Computed values

* uncovered Cu(111) compared with hydroxyl-covered monoclinic ZrO2(-111), bridging OH density 4.5 nm⁻², initial uptake of trichloro(cyclopentadienyl)hafnium with no inhibitor, precursor pressure of 10 Pa: transition-state theory on rev-vdW-DF2//r²SCAN+rVV10 (no better than guessing on published processes) (remark: this method missed its lab check on sticking probabilities; first steps on ideal surfaces, not a film's selectivity; the limits are for a further step that takes 1 s or no time; this approach missed its lab check on selectivity; uptake on ZrO2 may be too high) lower limit of log10 of the uptake rate on Cu(111) over that on ZrO2 (150 °C) -9.6, lower limit of log10 of the uptake rate on Cu(111) over that on ZrO2 (250 °C) -11.2, lower limit of log10 of the uptake rate on Cu(111) over that on ZrO2 (350 °C) -12.2, upper limit of log10 of the uptake rate on Cu(111) over that on ZrO2 (150 °C) -0.1, upper limit of log10 of the uptake rate on Cu(111) over that on ZrO2 (250 °C) -0.6, upper limit of log10 of the uptake rate on Cu(111) over that on ZrO2 (350 °C) -1.3
* amorphous phase of In-Ga-Zn-O with 10:1:1 cation stoichiometry, O atom (bonded to 3 In and 1 Zn; 3.09 Å from the defect) at interstitial H (charge -1; as a hydroxyl; nearest metals In at 2.6 Å, Ga at 2.7 Å, In at 2.7 Å, In at 2.7 Å and In at 2.8 Å): r2SCAN (remark: such values missed their lab check; a learned potential made the glass; it may ionize in a larger cell; metals trap two of the electrons, and in HSE06 such forms are almost never as stable as charge +1) quadrupole coupling C_Q of ¹⁷O 4.64 MHz, field-gradient asymmetry η 0.44
* aqueous Si(OH)F2-F + OH⁻ reaction (Si-F bond broken), associative pathway, 3 additional explicit waters, etchant concentration 1 mol/L: LC-ωPBE-D3(BJ)/SMD//B3LYP-D4 (remark: this method missed its lab check) Gibbs energy barrier at 25 °C (largest rise from the reactants or any minimum reached first) 46.3 kJ/mol, log10 of the Eyring rate per bond in s⁻¹ (25 °C, 1 mol/L of etchant) 4.7
* clean (001) surface of silicon with 2×1 periodicity, neutral Al atom on Si's site, cell cross-section 2.36 nm² parallel to the surface: r²SCAN+rVV10 (remark: this method missed its lab check; may include the trapping of the dopant's carrier) segregation energy from the ninth atomic layer to the top atomic layer (negative if favourable) -1.32 eV, segregation energy from the ninth atomic layer to the second atomic layer (negative if favourable) -0.78 eV, segregation energy from the ninth atomic layer to the third atomic layer (between the dimer rows) (negative if favourable) -0.53 eV, segregation energy from the ninth atomic layer to the fourth atomic layer (between the dimer rows) (negative if favourable) -0.35 eV, segregation energy from the ninth atomic layer to the sixth atomic layer (negative if favourable) -0.10 eV
* bare RuAl(110), C atom (in C3H9OSi; bonded to 3 H and Si; one of 3 alike) of reacted SiMe3(OMe) (split into C3H9OSi (on Al and Ru) and CH3 (on Al and Ru)), coverage 1.00 per nm²: r²SCAN ΔSCF on r²SCAN+rVV10 geometries (remark: not checked against measurements; other products may be lower; the hole is probably overscreened in this small cell) core-level C 1s binding-energy shift (relative to C bonded to 3 H and Si in gaseous SiMe3(OMe), after adding the adsorbate-free surface's work function) -0.81 eV, final-state (screening) part of the C 1s shift (relative to C bonded to 3 H and Si in gaseous SiMe3(OMe), after adding the adsorbate-free surface's work function) -1.77 eV
* the reaction Ru(EtCp)* + H* → Ru* + EtCpH* on Ru(0001), EtCpH: 1-ethylcyclopentadiene: RPBE//rev-vdW-DF2 (remark: this method puts whole depositions too far uphill) reaction energy (each species adsorbed separately) 1.38 eV
* α-cristobalite SiO2(101) with 4.9 Si-H per nm², etch step (*O)3SiH + HF(g) → (*O)2SiHF + *OH (HF breaking the Si-O back bond), computational cell spanning 1.63 nm² in the surface plane: HSE06-D3(BJ)//r²SCAN+rVV10 (remark: not checked against measurements) adsorption energy before reaction (negative if bound) -0.26 eV, reaction energy (from the separated reactants to the product) 0.14 eV, reaction energy (from the separated reactants to the product, at the best site found) -0.28 eV
* (0001) twinning boundary in the WC-type phase of TaN: PBEsol + SOC + Landauer transport (remark: the same calculation in r2SCAN missed its lab check on pure metals' clean boundaries; sensitive to the cell, as the crystal has few channels; may not be converged) specific resistance 144 fΩ m², mean electron reflection probability 66.5 %, Landauer conductance per area 0.004620 ×10¹⁵ S/m²
* aqueous [Cu(C2H4NO2)(OH)(H2O)2] complex, square pyramidal, doublet, ligand bound by 1 amine N and 1 carboxyl O; ligand, in any protonation state: glycinate: ωB97M-V/SMD//B3LYP-D4 with 12 explicit outer waters total intrinsic atomic orbital charge on the outer waters -0.12 e
* gas-phase reaction SiCl3(CH2CH2CH3) + Si(OH)(OSiH3)3 → Si(OSiH3)3(OSiCl2(CH2CH2CH3)) + HCl, second reactant: a molecular model of a lone silanol; surface modeled: silica: r²SCAN-D4//ωB97X-D3(BJ) (remark: not checked against measurements; part of the path wasn't followed, so the barrier may be higher) activation enthalpy at 298 K (from separated reactants, singlet path) 47.1 kJ/mol
* a free-standing (111) film of 5 cation layers cut from polar orthorhombic (Pca21) ZrO2, polar axis c, in-plane lattice relaxed, with areas as cut, bare: one-shot HSE06 on r²SCAN+rVV10 orbitals and geometries (remark: not checked against measurements; the k-mesh can miss a band edge) electron affinity (from the bulk band edge, polarization's positive face) 1.80 eV, electron affinity (from the bulk band edge, polarization's negative face) 3.36 eV
* an isolated pair of neutral K and Nb atoms, lowest electronic state found, relative to the separate atoms: scalar-relativistic CCSD(T) (remark: not checked against measurements; less sure, as one determinant describes the pair poorly) interaction energy (2 Å apart) 2.361 eV, interaction energy (2.2 Å apart) 1.033 eV, interaction energy (2.4 Å apart) 0.275 eV, interaction energy (2.6 Å apart) -0.332 eV
* m-HfO2, Mo interstitial defect, M_tot = 1 μ_B at q = -1, M_tot = 0 μ_B at q = -2: HISS (remark: the host also self-traps holes; such values missed their lab check) vertical emission energy if radiative (hole capture at charge -2) 5.15 eV
* Ag_i in amorphous Ti38B25N37, largest interstitial voids as initial sites, relaxed, arithmetic mean over sites: r2SCAN (remark: a learned potential made the glass) Bader charge of Ag (at rest) -0.07 e, Bader volume of Ag (at rest) 17.5 Å³, magnetic moment of Ag (at rest) 0.0 μB, distance from Ag to its nearest atom (at rest) 2.24 Å
* NiAl(110) (clean surface), surface Ni atom (bonded to 6 Al and 4 Ni, and to Mo of the adsorbate; 0.3 Å below the adsorbate-free surface's top heavy atom) beside intact adsorbed MoO2Cl2, coverage 1.08 × 10¹⁴ cm⁻²: PBEsol ΔSCF on r²SCAN+rVV10 geometries (remark: its lab check passed, but had no case like this) core-level Ni 2p3/2 binding energy (from the Fermi level, calibrated to one measured line) 853.37 eV, core-level Ni 2p3/2 binding-energy shift (relative to the substrate's own line) 0.50 eV
* zircon-type HfO4Si, Al interstitial defect: HSE06 (remark: a lower state may be missing; the guest may have taken a host atom's site; the carriers may be the host's own; a charge may not be stable; this method missed its lab check) lowest stable charge -3 e
* splitting of the SiH2-Si bond by OH⁻ at a (100)-type edge atom of a water-solvated ten-atom silicon cage with dangling bonds saturated by hydrogen, associative pathway, 3 additional explicit waters, etchant concentration 1 mol/L: PBE0-D3(BJ)/SMD//B3LYP-D4 (remark: this method missed its lab check) Gibbs energy of the product complex relative to the separated reactants (25 °C) -31.1 kJ/mol
* Si-N bond-breaking step in wet etching of hydrogen-rich nitride or polysilazane by water alone (cluster model SiH2(NH2)-NHSiH3), associative pathway in pure water, 3 extra explicit H2O: ωB97M-V/C-PCM//B3LYP-D4 (remark: this method missed its lab check; in ωB97M-V/SMD it lies below a neighboring minimum, so is no barrier from that side) Gibbs energy of the third transition state relative to the separated reactants (H transfer, 25 °C) 24.7 kJ/mol
* clean Cu(111) surface, reaction SiMe3(NHSiMe3) → SiMe3* + NHSiMe3* (SiMe3(NHSiMe3) = hexamethyldisilazane), 0.88 nm² surface unit cell, gas-phase pressure of 10 Pa: transition-state theory on optB88-vdW//r²SCAN+rVV10 (remark: r2SCAN+rVV10 missed its lab check on sticking probabilities; crowded by its periodic images; with estimated vibrations) log10 of the rate constant of the reaction from the adsorbed state in s⁻¹ (250 °C) -7.2
* amorphous In-Ga-Zn oxide (In:Ga:Zn = 1:2:1), Ga atom (bonded to 5 O; to 6 O without the defect; 2.11 Å from the defect) at an O vacancy (charge +2; the missing O was bonded to 1 In and 2 Ga; nearest metals Ga at 2.1 Å, In at 2.4 Å, Ga at 2.5 Å, Ga at 3.2 Å and Ga at 3.4 Å): HSE06 on r²SCAN geometries (remark: such values missed their lab check; a learned potential made the glass) quadrupole coupling C_Q of ⁷¹Ga -23.4 MHz
* the gas-phase dissociative electron attachment e⁻ + SiMe2(OtBu) → SiMe2⁻ + OtBu: PBE0-D3(BJ)//ωB97X-D3(BJ) (remark: not checked against measurements) thermochemical threshold energy at 0 K 3.27 eV
* amorphous In-W-O (In:W = 14:1): HSE06 (remark: a learned potential made the glass; not checked against measurements) share of the lowest empty state on In 46 %, share of the lowest empty state on W 1 %, share of the lowest empty state on O 53 %
* Si + Rb system (two neutral atoms in free space), most stable electronic state found within the spin-unrestricted approach: scalar-relativistic MP2 (remark: unlike r2SCAN's) net number of unpaired spins (0.45 Å apart) 1, net number of unpaired spins (1 Å apart) 1
* H-loss channel forming CHFCN⁻ in DEA to gaseous CH2FCN, parent molecule: fluoroacetonitrile: r²SCAN-D4//ωB97X-D3(BJ) (remark: not checked against measurements) thermochemical threshold energy at 0 K 2.20 eV
* reduced-density amorphous InGaZnO4 (ρ = 5.24 g cm⁻³), O atom (bonded to 1 In and 2 Zn; 2.81 Å from the defect) at an O vacancy (charge 0; the missing O was bonded to 2 Ga and 1 Zn; nearest metals Ga at 1.7 Å, Ga at 1.8 Å, Zn at 1.9 Å, Zn at 2.9 Å and Zn at 3.6 Å): r2SCAN (remark: not checked against measurements; a learned potential made the glass; with the core hole its sign may differ) initial-state O 1s binding-energy shift (relative to its element's mean in the defect-free film) -0.01 eV, initial-state O 1s binding-energy shift (relative to the same atom without the defect) 0.02 eV
* MoSi2, surface step with line direction [001] on the (110) plane, C11b structure, unreconstructed, one layer high, from the vicinal (210) surface with terraces 6.8 Å wide: r²SCAN+rVV10 on rescaled PBEsol geometries (remark: such dipoles came out smaller than the few measured ones) step dipole moment per period (positive if it lowers the work function) -0.780 D
* 3C-CSi (F-43m), Er replacing Si, charge state -1: PBEsol (remark: from a small supercell, whose images affect the defect strongly) distance from Er to C (the 4 nearest C) 2.18 Å, stretching force constant between Er and C (the 4 nearest C) 13.3 eV/Å²
* amorphous phase of In-Ga-Zn-O with 2:1:2 cation stoichiometry, nearest metal to an H on metal at an O vacancy holding two H (charge 0): r2SCAN (remark: such values missed their lab check, which had only other elements; a learned potential made the glass; some sites include a lasting rearrangement of the glass) size of the quadrupole coupling C_Q of ¹¹⁵In (mean over 4 sites where that is In) 257 MHz, size of the quadrupole coupling C_Q of ¹¹⁵In (lowest of 4 sites where that is In) 113 MHz, size of the quadrupole coupling C_Q of ¹¹⁵In (highest of 4 sites where that is In) 471 MHz, scatter (1σ) of the size of the quadrupole coupling C_Q of ¹¹⁵In (over 4 sites where that is In) 151 MHz
* amorphous Ga-Zn-O with Ga:Zn = 1:5, O atom (bonded to 1 Ga and 3 Zn at 1.86 to 2.23 Å), defect-free, melt-quenched sample 2: LAK on r²SCAN geometries (remark: such values missed their lab check; a learned potential made the glass) quadrupole coupling C_Q of ¹⁷O -1.30 MHz
* Cu(H2O)4+ + C2H3N4- = Cu(C2H4N4)(OH) + 3 H2O (in aqueous solution), ligand, in any protonation state: 3-amino-1,2,4-triazole: ωB97M-V/SMD//B3LYP-D4 with 12 explicit outer waters (remark: this method missed its lab check; the method's mean absolute error on like measurements is 1.8 log units) log10 of the binding constant at 25 °C 9.3, standard Gibbs energy of reaction at 25 °C -53.2 kJ/mol
* V_O–N complex near the a-HfO2/a-In3GaZn2O8 interface, 0.5 Å deep in a-In3GaZn2O8, measured from interface 1: HISS (remark: one site in one model; includes a wider rearrangement of the stack; not checked against measurements) binding energy (positive if bound) relative to a free N atom (Fermi level at the CBM of amorphous In3GaZn2O8) 4.32 eV
* the reaction BHN(CH3)2* → BN(CH3)2* + H* on Mo(110): r²SCAN+rVV10//rev-vdW-DF2 (remark: the same calculation in rev-vdW-DF2 missed its lab check) activation barrier from the adsorbed reactant 0.30 eV